(-111)-oriented monoclinic HfO2 after surface hydroxylation (2.3 × 10¹⁴ terminal and 2.3 × 10¹⁴ bridging OH groups/cm²), surface Hf atom (bonded to 6 O, and to Cl of the adsorbate; 1.5 Å below the adsorbate-free surface's top heavy atom; one of 2 alike) beside reacted SiCl2 (split into ClSi (on Hf and O) and Cl (on Hf)), surface coverage 0.76 nm⁻² by r²SCAN on r²SCAN+rVV10 geometries (remark: other products may be lower) → ground-state partial charge on Hf from Bader analysis 2.65 e, Bader charge of Hf with the core hole (hole charge included) 2.77 e, difference between the highest and lowest initial-state Hf 4f7/2 shifts of like atoms 0.18 eV